Calculated properties

optB88-vdW run on Ba4SrCa3 (space group P4/mmm) finished: average DOS within approximately ±0.4 eV of the Fermi level = 1.433 states/eV per atom
GGA-PBEsol run on Ga4AlN2As3 (space group R3m), neutral N vacancy (next to 4 Ga), 30-atom cell (remark: doubtful: it relaxed to a cell whose proportions differ from the given one's by over 8%) finished: average DOS within approximately ±0.4 eV of the Fermi level = 0.212 states/eV per atom
MGGAC run on VSn2 (space group P6222) finished: average DOS within approximately ±0.4 eV of the Fermi level = 0.376 states/eV per atom, DOS spin polarization near EF = -26.09 %, maximum local spin moment = 1.223 μB
GGA-PBEsol run on HfZrAs2S2 (space group C2), P-for-As substitution, 1 in 10 finished: average DOS within approximately ±0.4 eV of the Fermi level = 0.186 states/eV per atom
HSE06 run on Cu4Ag3In3Sn2 (space group Cm) finished: average DOS within approximately ±0.4 eV of the Fermi level = 0.306 states/eV per atom
HSE06 run on Zr5TiC6 (space group P-1), O-for-C substitution (next to 6 Zr), 1 in 18 finished: average DOS within approximately ±0.4 eV of the Fermi level = 0.120 states/eV per atom
GGA-PBEsol run on Ba2MgAg3Sn4 (space group C222), Al substituting for Sn (site 1 of 3), 1 in 12 finished: average DOS within approximately ±0.4 eV of the Fermi level = 0.421 states/eV per atom
WC run on Mo5RuPtAl (space group Pmm2), Ni-for-Pt substitution, 1 in 4 finished: average DOS within approximately ±0.4 eV of the Fermi level = 0.643 states/eV per atom
mBEEF run on Ti2NbAl5 (space group I4/mmm) finished: average DOS within approximately ±0.4 eV of the Fermi level = 0.534 states/eV per atom
optPBE-vdW run on Si4GeSn3 (space group Pmm2), Co substituting for Si (site 3 of 3), 1 in 16 finished: average DOS within approximately ±0.4 eV of the Fermi level = 0.189 states/eV per atom
r2SCAN+rVV10 run on Fe3Ga2Si4 (space group Cmcm) finished: average DOS within approximately ±0.4 eV of the Fermi level = 0.309 states/eV per atom
r2SCAN+rVV10 run on ZrRhNiIn (space group F-43m) finished: average DOS within approximately ±0.4 eV of the Fermi level = 0.747 states/eV per atom
HSE06 run on Ta3Ir5 (space group Cmmm), Ag substituting for Ir (site 1 of 3), 1 in 20 finished: average DOS within approximately ±0.4 eV of the Fermi level = 0.478 states/eV per atom
r²SCAN run on Sr2Pt3AgGe4 (space group C222), Al-for-Ge substitution (site 3 of 3), 1 in 12 finished: average DOS within approximately ±0.4 eV of the Fermi level = 0.431 states/eV per atom
GGA-PBEsol run on Sr3Zn3Ga (space group P-1), Al-for-Zn substitution (next to 2 Zn), 1 in 12 finished: average DOS within approximately ±0.4 eV of the Fermi level = 0.686 states/eV per atom
rMS-RPBEl run on Ce2InGe2 (space group P4/mbm) finished: average DOS within approximately ±0.4 eV of the Fermi level = 2.167 states/eV per atom, DOS spin polarization near EF = 66.63 %, maximum local spin moment = 0.707 μB